A surface Al atom (bonded to 8 Al, and to C of the adsorbate; 0.3 Å above the adsorbate-free surface's top heavy atom) beside intact adsorbed hexafluorobutadiene on bare Al(111) (coverage 0.91 per nm²) was studied in r²SCAN on r²SCAN+rVV10 geometries (remark: at best metastable, as a reacted form is lower), where its ground-state Bader charge of Al equals 0.76 e and its Bader charge on Al in the core-hole state, including the charge of the hole equals -0.60 e. Within r²SCAN on r²SCAN+rVV10 geometries, a surface Al atom (bonded to 3 N and F; 1.8 Å below the adsorbate-free surface's top heavy atom) beside intact adsorbed pyridine on AlN(0001), with three F for every four top Al atoms (coverage 1.00 per nm²) (remark: the slab has an unscreened polarization field; a bond of the surface opens) is found to have a ground-state Bader charge of Al of 2.43 e and a Bader charge on Al in the core-hole state, including the charge of the hole of 2.69 e. A surface Al atom (bonded to 5 O, and to S of the adsorbate; 2.0 Å below the adsorbate-free surface's top heavy atom) beside intact adsorbed HexSH on Al$_{2}$O$_{3}$ (amorphous, 7.2 surface OH per nm²) (adsorbate coverage of 0.45 per nm²) was studied in r²SCAN on r²SCAN+rVV10 geometries (remark: one small patch, and a learned potential made the glass; the surface is metastable, as it has a lower form), where its ground-state Bader charge of Al equals 2.50 e and its Bader charge on Al in the core-hole state, including the charge of the hole equals 2.86 e.